Simulation summary

According to r2SCAN+U, Ba2CaCrO6 in Fm-3m has a mass per unit volume of 5.56 g/cm3 and a signed distance to the hull of all other phases (positive above) of 98 meV per atom.

According to DFT-r2SCAN, AgNa7O12Si4 in P1 has a mass per unit volume of 3.08 g/cm3, a signed distance to the hull of all other phases (positive above) of 9 meV per atom and a cohesive energy per atom of 5.06 eV/atom.

According to DFT-HSE06, GaN3ZnZr in P63mc has an atomic volume of 12.0 Å³ per atom.

According to DFT-r2SCAN, C2TiW in P4/mmm has an enthalpy of formation of -0.48 eV/atom.

According to DFT-HSE06, Br9Cu2H4Li2Mg2P in P1 has a calculated VBM–CBM gap of 3.81 eV.

According to DFT-r2SCAN, Ga2MgN4Sn in I-42m has an enthalpy of formation of -0.53 eV/atom.

At the r2SCAN+rVV10 level, Ca2GePd2 in Cmce shows a mass per unit volume of 5.77 g/cm3, a signed distance to the hull of all other phases (positive above) of 20 meV per atom, a cohesive energy per atom of 4.26 eV/atom and a DOS at the Fermi level of 0.31 per eV per atom.

According to DFT-r2SCAN, the (101) surface of Ba32Ti7SiN32 in P1 has a γ_surf of 0.70 J m⁻².

According to DFT-r2SCAN, the (10-11) surface of Zr4TlC2 in P63/mmc has a γ_surf of 1.93 J m⁻².

At the DFT-r2SCAN level, a (210)-oriented Cl8GeH8S8Zn7 surface in P1 (remark: perhaps lowered by a distortion) shows a γ_surf of 0.22 J m⁻².

According to DFT-r2SCAN, AlFe3ScZr in P63mc has a rigidity modulus of 77 GPa and an E-modulus of 189 GPa.

At the DFT-r2SCAN level, C2Pt2Ti3 in R-3m shows a mass per unit volume of 10.49 g/cm3, a signed distance to the hull of all other phases (positive above) of 92 meV per atom, a cohesive energy per atom of 6.70 eV/atom and a DOS at the Fermi level of 0.41 per eV per atom.